4H-SiC [P63mc], vanadium (V, which isn't a vacancy) on Si's site next to interstitial H, 4H polytype, charge -1, nearly C3v symmetry, local vibrational mode: the 2nd highest of 3; PBEsol at r2SCAN's lattice; wave number within the harmonic approximation 1221 cm^-1
Si(111), with one OH on each top Si atom, band of the bend of OH bonded to Si (5 modes per cell) at the reacting site before the step O-H* + SiMe3(NMe2) → O-SiMe3* + HNMe2, 1.2 nm² cell; r2SCAN+rVV10 (remark: an idealized termination); mean harmonic wavenumber weighted by IR intensity 931 cm^-1; harmonic freq. (deuterated, H → D) 687 cm^-1
β-Si<sub>3</sub>N<sub>4</sub>(0001) (NH<sub>2</sub>: 6.0 nm⁻², NH: 6.0 nm⁻²), band of the antisymmetric Si-N stretch of NH2 bonded to two Si (mixed with the bend of NH bonded to two Si; 2 modes per cell) at the reacting site after the step N-MoF5* + N2H4 → N-MoF4(NHNH2)* + HF (earlier: MoF6 binds at N-H and loses F as HF; one surface proton had also moved), supercell cross-section 1.5 nm²; rev-vdW-DF2 (remark: such values missed their lab check in r2SCAN+rVV10; the product may have lower forms; less sure, as it couples to atoms that were held); mean harmonic wavenumber weighted by IR intensity 726 cm^-1
α-cristobalite SiO<sub>2</sub>(101) surface with 4.9 single silanol groups per nm², band of the antisymmetric In-O stretch of OH bonded to In (one mode per cell) at the reacting site before the step In-O-H* + HfCl4 → In-O-HfCl3* + HCl (earlier: InMe3 binds at O-H and loses Me as CH4, then H2O replaces the grafted group's Me with OH, releasing CH4 (twice)), supercell cross-section 1.6 nm²; GGA-PBEsol (remark: such values missed their lab check in r2SCAN+rVV10); wave number (harmonic) 560 cm^-1
zinc-blende InP [F-43m], interstitial P, charge +1, Cs symmetry, further mode above the host's phonon bands: the 3rd highest of 3, largest on a P with 4 In as neighbours; r²SCAN; wave number within the harmonic approximation 349 cm^-1
hexagonal-phase La<sub>2</sub>O<sub>3</sub>(0001), bare, band of the C-H stretch of CH3 bonded to N (the 3rd highest in wavenumber of 3 such; one mode per cell) at the reacting site after the step SiMe3(NMe2) → SiMe3* + NMe2*, supercell cross-section 1.2 nm²; r2SCAN+rVV10 (remark: such values missed their lab check in r2SCAN+rVV10; the product may have lower forms); wave number (harmonic) 2705 cm^-1; anharmonic frequency (Morse estimate) 2558 cm^-1; harmonic freq. (deuterated, H → D) 1968 cm^-1
bare ruthenium (0001) substrate, band of the symmetric W-F stretch of F bonded to W (one mode per cell) at the reacting site before the step WF4* → WF3* + F* (earlier: WF6 dissociates at its bond to F, then the fragment gives F to the face), supercell cross-section 1.0 nm²; rev-vdW-DF2 (remark: such values missed their lab check in r2SCAN+rVV10); wave number (harmonic) 670 cm^-1
zinc blende ZnSe [F-43m], nitrogen–vacancy complex (NSe–VSe), charge -1, Cs symmetry, local vibrational mode: the 3rd highest of 4, mainly a stretch of Zn-N; PBEsol at r2SCAN's lattice (remark: the structure may be metastable in r2SCAN); ω<sub>harm</sub> (64-site cell, 1 k-point) 495 cm^-1
bare molybdenum (110) substrate, band of the C-H stretch of CH3 bonded to Mo and Si (the lower in wavenumber of 2 such; 2 modes per cell) at the reacting site before the step Cl* + SiMe3* → SiMe3Cl (earlier: SiMe3Cl dissociates at its bond to Cl), supercell cross-section 1.1 nm²; r2SCAN+rVV10 (remark: such values missed their lab check in r2SCAN+rVV10); mean harmonic wavenumber weighted by IR intensity 2595 cm^-1; anharmonic frequency (Morse estimate) 2465 cm^-1; harmonic freq. (deuterated, H → D) 1896 cm^-1
zinc-blende GaAs [F-43m], Be on Ga's site next to Te on As's site, charge 0, C3v symmetry, local vibrational mode: the highest of 2, 2-fold degenerate; PBEsol at r2SCAN's lattice; ω<sub>harm</sub> (64-site cell, 1 k-point) 508 cm^-1
otherwise clean Si0.25Ge0.75(001)-2×1, band of the bend of SiH bonded to three Ge (2 modes per cell) at the reacting site before the step H* + H* → H2(g) (at neighbouring atoms of two dimers in one row (Si-H and Si-H)), 2.5 nm² cell; GGA-PBEsol; mean harmonic wavenumber weighted by IR intensity 573 cm^-1
a-InGaZnO<sub>4</sub> with 6.9 surface OH sites per nm², band of the O-H stretch of OH bonded to Ga and In (one mode per cell) at the reacting site before the step O-H* + MoO2Cl2 → O-MoO2Cl* + HCl, supercell cross-section 1.2 nm²; rev-vdW-DF2 (remark: such values missed their lab check in r2SCAN+rVV10; one small patch, and a learned potential made the glass); wave number (harmonic) 3644 cm^-1
hafnia (HfO<sub>2</sub>) [Pca2<sub>1</sub>], carbon–carbon complex (CO–CO), charge 0, at a 4-fold site of O, C1 symmetry, local vibrational mode: the 2nd highest of 2, mainly a stretch of Hf-C; PBEsol at r2SCAN's lattice (remark: its lab check passed, but had no case like this; may lie within the host's longitudinal optical band); wave number within the harmonic approximation 771 cm^-1
bixbyite In2O3 [Ia-3], Sn on In's site next to interstitial O, charge +1, C1 symmetry, local vibrational mode: the only one found about its light atoms, mainly a stretch of O-O; PBEsol at r2SCAN's lattice (remark: its lab check passed, but had no case like this); wave number within the harmonic approximation 920 cm^-1
wurtzite aluminum nitride, nitrogen–nitrogen complex (N<sub>i</sub>–N<sub>i</sub>), charge +1, C1 symmetry, local vibrational mode: the highest of 3, shared by the defect's N and N; HSE06 at r2SCAN's lattice; wave number within the harmonic approximation 1353 cm^-1
beta-gallium(III) oxide, indium–silicon complex (InGa–SiGa), charge +1, at a 6-fold site of Ga and a 4-fold site of Ga, C1 symmetry, local vibrational mode: the 4th highest of 4, mostly of atoms other than the defect's Si; r²SCAN (remark: its lab check passed, but had no case like this; may lie within the host's longitudinal optical band); wave number within the harmonic approximation 836 cm^-1; harmonic frequency with the defect's ²⁸Si replaced by ³⁰Si 834 cm^-1
cubic yttria, calcium–silicon complex (CaY–SiY), charge 0, C1 symmetry, local vibrational mode: the 2nd highest of 4, mainly a stretch of O-Si; HSE06 at r2SCAN's lattice (remark: its lab check passed, but had no case like this); wave number within the harmonic approximation 776 cm^-1
zinc blende gallium antimonide [F-43m], oxygen replacing antimony (OSb), charge +1, C3v symmetry, local vibrational mode: the highest of 3, 2-fold degenerate; r²SCAN; wave number within the harmonic approximation 371 cm^-1; ω<sub>harm</sub> (64-site cell, 1 k-point) 371 cm^-1; ¹⁸O-labelled mode wavenumber in the harmonic approximation (label replacing the ¹⁶O of the defect) 351 cm^-1
hydroxylated α-Al<sub>2</sub>O<sub>3</sub>(0001) surface with 15.3 bridging OH groups per nm², band of the umbrella of CH3 bonded to C (2 modes per cell) at the reacting site after the step Ru(dmbd)(CO)3 → Ru(dmbd)(CO)2* + CO (dmbd = 2,3-dimethylbutadiene), supercell cross-section 1.4 nm²; GGA-PBEsol (remark: such values missed their lab check in r2SCAN+rVV10; the product may have lower forms); mean harmonic wavenumber weighted by IR intensity 1343 cm^-1
zincite (zinc(II) oxide), fluorine–sodium complex (FO–NaZn), charge 0, Cs symmetry, local vibrational mode: the 2nd highest of 2, in a phonon gap; PBEsol at r2SCAN's lattice (remark: its lab check passed, but had no case like this); wave number within the harmonic approximation 275 cm^-1
bare monoclinic ZrO<sub>2</sub> (-111) slab, band of the Hf-O stretch of O bonded to Hf and two Zr (mixed with the skeletal bend at Zr bonded to seven O; one mode per cell) at the reacting site after the step HfCl4 → HfCl3* + Cl*, supercell cross-section 1.3 nm²; rev-vdW-DF2 (remark: such values missed their lab check in r2SCAN+rVV10; the product may have lower forms); wave number (harmonic) 659 cm^-1